LiMn2FeO4 in Pmn21, #31 was studied in DFT-HSE06, where its net magnetic moment μ equals 0.6 Bohr magnetons per atom.